Simulation summary

Y3GaCu4O8 (C2/m) by SOGGA11 (remark: doubtful: it includes the strain energy of another functional's geometry) -> ΔH_mix relative to YCuO2 (P63/mmc) and GaCuO2 (P63/mmc) 66.68 meV per atom